First-principles data

According to PET-OMAD-S (machine-learned potential), monoclinic BiLaRb2S4 (space group P2/m, no. 10) has a Debye temperature derived from elastic moduli of 225.4 K.

At the PET-MAD-S 1.6 (machine-learned potential) level, Cs3KAu2AsP (space group Pm) shows a Debye temperature derived from elastic moduli of 116.2 K.

At the PBEsol level, orthorhombic WNbTaSi6 (space group Fmm2, no. 42) shows a Debye temperature derived from elastic moduli of 608.4 K.

According to PBEsol, hexagonal BeRbP (space group P6_3/mmc, no. 194) has a Debye temperature derived from elastic moduli of 388.4 K.